DFT results

## FeCl4 in I-42m
r²SCAN+U+rVV10 results
density: 2.64 g/cm³
energy above competing phases: 197 meV/atom
states at Fermi level: 0.76 per eV per atom

## strontium fluorosilicate in R-3, #148
r²SCAN0 results
theoretical band gap: 11.26 eV